FeBi2LaO6 in R3, No. 146; PBE (remark: doubtful); electron effective mass 3.70 m0
MoWTe4, two-dimensional (2D) nanosheet, under an in-plane biaxial strain of +2.4%; PBEsol; electron effective mass 0.37 m0
Pb8Cd2S5Te5 in Cm, +2% uniaxial strain along [100]; r2SCAN; electron effective mass 0.30 m0
BAlAsSb in R3m, No. 160; rSCAN; electron effective mass 0.33 m0